{"compound": "CoCuAl2", "space_group": "No. 123", "system": "(110) surface, 6.1 Å thin film", "method": "DFT (PBEsol)", "net spin moment [μB per atom]": 0.06}
{"compound": "CoCu4", "space_group": "No. 12", "method": "DFT (PBEsol)", "net spin moment [μB per atom]": 0.28}
{"compound": "α-manganese monotelluride", "space_group": "No. 194", "method": "DFT (PBE)", "remark": "not the ground state", "net spin moment [μB per atom]": 2.06}
{"compound": "Fe7Co5NiPt", "space_group": "No. 38", "method": "DFT (PBEsol)", "net spin moment [μB per atom]": 2.12}
{"compound": "SrNiO2", "space_group": "Cmcm", "system": "(001) surface, 7.4 Å film", "method": "DFT-LDA", "net spin moment [μB per atom]": 0.25}
{"compound": "Fe6PtSi", "space_group": "No. 123", "method": "DFT (PBE)", "net spin moment [μB per atom]": 1.80}
{"compound": "CoIr", "space_group": "No. 123", "method": "DFT (PBE)", "remark": "doubtful", "net spin moment [μB per atom]": 0.53}
{"compound": "L10 FePd", "space_group": "P4/mmm", "system": "(110) surface, 3.8 Å film", "method": "DFT (PBEsol)", "net spin moment [μB per atom]": 1.73}
{"compound": "TiNbO4", "space_group": "No. 30", "system": "(010) surface, 4.7 Å thin film", "method": "r2SCAN meta-GGA", "net spin moment [μB per atom]": 0.17}
{"compound": "rutile vanadium(IV) oxide", "space_group": "No. 136", "system": "(001) surface, 7.0 Å thin film", "method": "vdW-DF", "net spin moment [μB per atom]": 0.20}
{"compound": "CoNiB", "space_group": "No. 46", "system": "(010) surface, 7.5 Å thin film", "method": "DFT (PBE)", "net spin moment [μB per atom]": 0.28}
{"compound": "magnesium monoxide (MgO)", "system": "(110) slab, ≈12 Å thick, Mg → Co substitution at the outermost Mg sites", "method": "DFT (PBEsol)", "net spin moment [μB per atom]": 0.38}
{"compound": "TiVSe2Te2", "space_group": "Pm", "method": "PBE+D3(BJ)", "net spin moment [μB per atom]": 0.21}
{"compound": "MnTe2", "system": "(001) film, about 8 Å thick", "method": "r2SCAN meta-GGA", "net spin moment [μB per atom]": 1.02}
{"compound": "CoAg", "space_group": "No. 166", "system": "(11-20) surface, 9.5 Å thin film", "method": "revPBE", "net spin moment [μB per atom]": 0.90}
{"compound": "FeCoB", "space_group": "No. 46", "system": "(010) surface, 5.0 Å thin film", "method": "WC", "net spin moment [μB per atom]": 1.03}
{"compound": "Heusler MnNi2Sb", "space_group": "Fm-3m", "system": "(110) surface, 8.3 Å film", "method": "DFT-LDA", "net spin moment [μB per atom]": 0.95}
{"compound": "Ti2CrN3", "space_group": "No. 71", "system": "(010) surface, 4.2 Å thin film", "method": "DFT (PBEsol)", "net spin moment [μB per atom]": 0.43}
{"compound": "FeAl", "space_group": "Pm-3m", "system": "(110) surface, 8.2 Å film", "method": "optB86b-vdW", "net spin moment [μB per atom]": 0.70}
{"compound": "cobalt metal (Co)", "system": "(0001) slab, ≈8 Å thick, Co → Cu substitution at the outermost Co sites", "method": "DFT (PBEsol)", "net spin moment [μB per atom]": 0.79}
{"compound": "MnCo2Pd3Ni6", "space_group": "No. 6", "method": "DFT (PBEsol)", "net spin moment [μB per atom]": 1.01}
{"compound": "güggenite (MgCu2O3)", "system": "(100) surface, 8.1 Å thin film", "method": "DFT (PBE)", "net spin moment [μB per atom]": 0.00}
{"compound": "gupeiite (triiron silicide)", "system": "(110) surface, 5.9 Å thin film", "method": "DFT (PBEsol)", "net spin moment [μB per atom]": 1.55}
{"compound": "Fe3Sn", "space_group": "No. 194", "system": "(0001) surface, 8.5 Å thin film", "method": "DFT (PBEsol)", "net spin moment [μB per atom]": 1.68}